Calculated properties

Li$_{4}$Y$_{3}$PuTe$_{8}$ in R$\bar{3}$m, rhombohedral was studied in r2SCAN+rVV10, where its computed E$_{gap}$ equals 0.60 eV.

Within HSE06 hybrid DFT, Tl$_{3}$ScU$_{2}$Se$_{6}$ in C2/m, monoclinic is found to have a computed E$_{gap}$ of 1.33 eV.

Within r2SCAN+rVV10, AlSeI in Pca2$_{1}$, orthorhombic is found to have a computed E$_{gap}$ of 3.38 eV.

Within r2SCAN meta-GGA, BaCa6 in C2/m is found to have a computed E$_{gap}$ of 0.00 eV.

Within HSE06 hybrid DFT, Hg2GeS in R3m is found to have a computed E$_{gap}$ of 0.49 eV.

Within HSE06 hybrid DFT, SrBi2HfO6 in R3 is found to have a computed E$_{gap}$ of 4.17 eV.

Within HSE06 hybrid DFT, BaSi2TeO8 in C2/m is found to have a computed E$_{gap}$ of 4.48 eV.

Sr$_{2}$Pt$_{2}$Zn in Immm, orthorhombic was studied in r2SCAN meta-GGA, where its computed E$_{gap}$ equals 0.00 eV.

Within r2SCAN meta-GGA, AcWO$_{4}$F in C2/m, monoclinic is found to have a computed E$_{gap}$ of 5.08 eV.

Rb2BaFeO4 in I-4 was studied in HSE06 hybrid DFT, where its computed E$_{gap}$ equals 2.90 eV.

Within HSE06 hybrid DFT, Rb$_{3}$PrTb$_{2}$Te$_{6}$ in C2/m, monoclinic (remark: 4f levels left out) is found to have a computed E$_{gap}$ of 1.92 eV.

Within HSE06 hybrid DFT, SrZnCr(PO$_{4}$)$_{2}$ in P$\bar{1}$, triclinic is found to have a computed E$_{gap}$ of 3.66 eV.

Within HSE06 hybrid DFT, PbAlIO$_{6}$ in P312, trigonal is found to have a computed E$_{gap}$ of 3.35 eV.

Na$_{2}$TlMnO$_{4}$ in P2/m, monoclinic was studied in HSE06 hybrid DFT, where its computed E$_{gap}$ equals 1.98 eV.

Within HSE06 hybrid DFT, EuCm(PO$_{4}$)$_{2}$ in I$\bar{4}$m2, tetragonal is found to have a computed E$_{gap}$ of 2.65 eV.

Within HSE06 hybrid DFT, LiAlVF$_{6}$ in P$\bar{3}$1c, trigonal is found to have a computed E$_{gap}$ of 4.74 eV.

Within r2SCAN+rVV10, Tl$_{6}$SeS$_{2}$ in P31m, trigonal is found to have a computed E$_{gap}$ of 1.24 eV.

Within r2SCAN meta-GGA, Zr$_{6}$Ga$_{2}$C in P2$_{1}$/c, monoclinic is found to have a computed E$_{gap}$ of 0.00 eV.

Within r2SCAN+rVV10, Cs$_{2}$RbTl$_{3}$I$_{6}$ in C2/m, monoclinic is found to have a computed E$_{gap}$ of 3.36 eV.

Within r2SCAN+rVV10, Rb$_{3}$Re$_{2}$OBr$_{10}$ in I4/mmm, tetragonal is found to have a computed E$_{gap}$ of 0.23 eV.

CrHf$_{3}$S$_{6}$ in R$\bar{3}$, rhombohedral was studied in HSE06 hybrid DFT, where its computed E$_{gap}$ equals 0.00 eV.

Within HSE06 hybrid DFT, Sb$_{2}$Se$_{3}$ in Fdd2, orthorhombic is found to have a computed E$_{gap}$ of 0.54 eV. In experiments on Sb2Se3 (orthorhombic, Pnma), the band gap is 1.2 eV.

Within HSE06 hybrid DFT, (H3O)ReO4 in P-1 is found to have a computed E$_{gap}$ of 5.59 eV.

MgCoSn$_{2}$V$_{3}$(PO$_{4}$)$_{6}$ in P1, triclinic was studied in HSE06 hybrid DFT, where its computed E$_{gap}$ equals 1.74 eV.